| Crystal | Space group | Theory | Result |
|---|---|---|---|
| Y₃Mg₂Zn₂ | C2/m | r2SCAN | field gradient Vzz (Mg) -0.37 ×10²¹ V/m²; field gradient's asymmetry (Mg) 0.97; quadrupole coupling size (Mg) 1.76 MHz; highest NQR line (Mg) 0.469 MHz; field gradient Vzz (Zn) -1.86 ×10²¹ V/m²; field gradient's asymmetry (Zn) 0.54 |
| parkerite-type Ni₃Bi₂Se₂ | - | r2SCAN | field gradient Vzz (Se) 2.58 ×10²¹ V/m²; field gradient's asymmetry (Se) 0.75 |
| HfRuAl | P6̄2m | r2SCAN | field gradient Vzz (Hf) 9.54 ×10²¹ V/m²; field gradient's asymmetry (Hf) 0.02; quadrupole coupling size (Hf) 778 MHz; highest NQR line (Hf) 167 MHz; field gradient Vzz (Al) 1.36 ×10²¹ V/m²; field gradient's asymmetry (Al) 0.81 |
| Bi₂MgS₄ | R3̄m | r2SCAN+rVV10 | field gradient Vzz (Mg) 0.32 ×10²¹ V/m²; field gradient's asymmetry (Mg) 0.00; quadrupole coupling size (Mg) 1.55 MHz; highest NQR line (Mg) 0.466 MHz; field gradient Vzz (Bi) 2.07 ×10²¹ V/m²; field gradient's asymmetry (Bi) 0.00 |
| CaY₂Te₃ | P3̄m1 | r2SCAN+rVV10 | field gradient Vzz (Ca) 0.02 ×10²¹ V/m²; field gradient Vzz (Y) -0.10 ×10²¹ V/m²; field gradient's asymmetry (Y) 0.00 |
| Cu₄InGa | C2/m | r2SCAN | field gradient Vzz (In) -16.1 ×10²¹ V/m²; field gradient's asymmetry (In) 0.75; quadrupole coupling size (In) 300 MHz; highest NQR line (In) 47.7 MHz; field gradient Vzz (Ga) -10.3 ×10²¹ V/m²; field gradient's asymmetry (Ga) 0.86 |
| La₄Cu₆MnS₁₀ | P1̄ | r2SCAN | field gradient Vzz (Mn) 3.56 ×10²¹ V/m²; field gradient's asymmetry (Mn) 0.43; quadrupole coupling size (Mn) 28.4 MHz; highest NQR line (Mn) 8.24 MHz |
| Ba₂Mg₂SnSi | P4mm | r2SCAN | field gradient Vzz (Si) 0.46 ×10²¹ V/m²; field gradient's asymmetry (Si) 0.00 |
| Hf₃Rh₂CuZn₃ | P6̄2m | r2SCAN | field gradient Vzz (Hf) 13.6 ×10²¹ V/m²; field gradient's asymmetry (Hf) 0.43; quadrupole coupling size (Hf) 1108 MHz; highest NQR line (Hf) 233 MHz; field gradient Vzz (Rh) 11.3 ×10²¹ V/m²; field gradient's asymmetry (Rh) 0.00 |
| C14H14BrN | P-1 | r2SCAN+rVV10 | field gradient Vzz (N) -8.04 ×10²¹ V/m²; field gradient's asymmetry (N) 0.07; quadrupole coupling size (N) 3.97 MHz; highest NQR line (N) 3.05 MHz; field gradient Vzz (Br) 73.0 ×10²¹ V/m²; field gradient's asymmetry (Br) 0.13 |
| Ra₃CdNb₂O₉ | P3̄m1 | r2SCAN | field gradient Vzz (Cd) -1.88 ×10²¹ V/m²; field gradient's asymmetry (Cd) 0.00; field gradient Vzz (Nb) 1.20 ×10²¹ V/m²; field gradient's asymmetry (Nb) 0.00; quadrupole coupling size (Nb) 9.28 MHz; highest NQR line (Nb) 1.55 MHz |
| Mg₂ZnNpO₆ | R3 | r2SCAN+U | field gradient Vzz (Zn) 1.53 ×10²¹ V/m²; field gradient's asymmetry (Zn) 0.00; quadrupole coupling size (Zn) 4.52 MHz; highest NQR line (Zn) 1.35 MHz |
| La21Fe8C12Sb7 | Fm-3m | r2SCAN | field gradient Vzz (Fe) 4.30 ×10²¹ V/m²; field gradient's asymmetry (Fe) 0.26; field gradient Vzz (C) 1.25 ×10²¹ V/m²; field gradient's asymmetry (C) 0.63 |
| BaNi₂(AsO₄)₂ | R3̄ | r2SCAN+U | field gradient Vzz (Ba) 11.4 ×10²¹ V/m²; field gradient's asymmetry (Ba) 0.00; quadrupole coupling size (Ba) 64.8 MHz; highest NQR line (Ba) 32.4 MHz; field gradient Vzz (Ni) -0.137 ×10²¹ V/m²; field gradient's asymmetry (Ni) 0.02 |
| BaCu₂Ga₃ | P6/mmm | r2SCAN | field gradient Vzz (Ba) 8.09 ×10²¹ V/m²; field gradient's asymmetry (Ba) 0.00; quadrupole coupling size (Ba) 46.2 MHz; highest NQR line (Ba) 23.1 MHz; field gradient Vzz (Cu) -1.32 ×10²¹ V/m²; field gradient's asymmetry (Cu) 0.00 |
| Ba₂PaO₃N | Immm | r2SCAN | field gradient Vzz (Ba) -13.1 ×10²¹ V/m²; field gradient's asymmetry (Ba) 0.51; quadrupole coupling size (Ba) 74.9 MHz; highest NQR line (Ba) 39.1 MHz; field gradient Vzz (Pa) -3.47 ×10²¹ V/m²; field gradient's asymmetry (Pa) 0.58 |